Computed values

r2SCAN+rVV10 gives Y2La3Se6 (R-3m, #166) a 5d orbital population per La atom (occupied states) of 2.1, a 4f orbital population per La atom (occupied states) of 0.2, a DOS-weighted average of E − EF over occupied La 4f states of -2.40 eV, a 4d orbital population per Y atom (occupied states) of 1.8, a 4p orbital population per Se atom (occupied states) of 4.5 and a DOS-weighted average of E − EF over occupied Se 4p states of -3.93 eV.
DFT-r2SCAN gives Sn4GaIn4 (P2/m, #10) a first-neighbor distance r(Ga–Sn) of 2.94 Å and a first-neighbor distance r(In–Sn) of 2.98 Å.
r2SCAN+rVV10 predicts that Ta4MoS8 (P-3m1) has a mean Bader basin volume V_Bader of Ta of 12.8 Å3, a mean Bader basin volume V_Bader of Mo of 13.8 Å3 and a mean Bader basin volume V_Bader of S of 21.1 Å3.
r2SCAN+rVV10 predicts that CsNiPaTe3 (P21/m) has a 5p orbital population per Cs atom (occupied states) of 6.0, a DOS-weighted average of E − EF over occupied Cs 5p states of -9.70 eV, a 3d orbital population per Ni atom (occupied states) of 8.9, a DOS-weighted average of E − EF over occupied Ni 3d states of -1.73 eV, a 6d orbital population per Pa atom (occupied states) of 3.1 and a 5f orbital population per Pa atom (occupied states) of 1.7.
DFT-r2SCAN gives PdHf3 (Cmcm, #63) a 5d orbital population per Hf atom (occupied states) of 3.0, a DOS-weighted average of E − EF over occupied Hf 5d states of -1.74 eV, a 4d orbital population per Pd atom (occupied states) of 9.1 and a DOS-weighted average of E − EF over occupied Pd 4d states of -4.28 eV.
r2SCAN+U predicts that TiLiP2O7 (P2_1, #4) has an avg. Bader charge (Li) of 0.92 e, an avg. Bader charge (Ti) of 2.17 e, an avg. Bader charge (P) of 3.89 e and an avg. Bader charge (O) of -1.55 e.
DFT-r2SCAN gives PuAc2Ba3N6 (C2/m, #12) an effective electron mass at 15° to the [10−1] direction of 0.50 m_e, an effective electron mass at 14° to the [101] direction of 0.89 m_e and a b-axis electron effective mass of 1.1 m_e.
r2SCAN+U predicts that BaCoC2O6 (P-1, #2) has an avg. Bader charge (Ba) of 1.70 e, an avg. Bader charge (Co) of 1.52 e, an avg. Bader charge (C) of 2.36 e and an avg. Bader charge (O) of -1.32 e.
DFT-r2SCAN predicts that Ir5Sn6Bi (I4mm) has a lightness in the CIE L*a*b* color space of 76, an a* value of 3, a b* of 1 and a metric chroma C*ab of 3.
DFT-r2SCAN predicts that GaMn2C (R3m, #160) has a plasma energy of 2.76 eV, a Fermi velocity vF (rms) of 2.80 ×10⁵ m/s, a ρ0 × λ of 20.0 ×10⁻¹⁶ Ω m², a ħω_p,min of 2.28 eV, a largest principal value of ωp of 2.97 eV and a figure of merit ρλ along the optimal transport axis of 19.2 ×10⁻¹⁶ Ω m².
r2SCAN+rVV10 gives C10H20Cl2N2O2Si2 (P2_1/c, #14) an energy separation between the two highest valence bands of 0.00 eV.
DFT-r2SCAN predicts that TiCu9In2 (R-3m) has a mean Bader basin volume V_Bader of Ti of 12.3 Å3, a mean Bader basin volume V_Bader of Cu of 13.1 Å3 and a mean Bader basin volume V_Bader of In of 17.9 Å3.